Computed values

Formula & Case & Theory & Remark & Energy of the transition state with respect to the neutral site plus free H2O [eV] \\
\hline
a regular Si-N bond near the interface of Si3N4 on the polar faces of GaN & 1.1 Å into the amorphous Si3N4 from interface 2, the N face, (000-1), of GaN against Si3N4, total charge 0, reaction: Si-N + H2O → Si-OH + H-N & r2SCAN meta-GGA & one path at one site in one model; the bonds that change differ from those named; an end point may not be fully relaxed; may include a change elsewhere in the stack; more than one step, with one saddle converged; not checked against measurements & 1.47 \\
non-defect Hf-O bond near the interface of a-SiO2 covered by a-HfO2 & 2.1 Å into the amorphous HfO2 from interface 1, total charge 0, reaction: among the atoms of Hf-O + H2O, a step that breaks Hf-O, Hf-O, Hf-O and O-H and forms Hf-O, Hf-O, Hf-O, Hf-O, Hf-O and O-H & r2SCAN meta-GGA & one path at one site in one model; a more direct path may be much lower; not checked against measurements & 1.83 \\